At the SCAN+rVV10 level, a (110)-oriented surface of orthorhombic AgPtLa2Mg4 (space group Amm2) (t_film = 7.8 Å) (remark: doubtful: it includes the strain energy of another functional's geometry) shows a surface energy per unit area of 1.29 J/m2.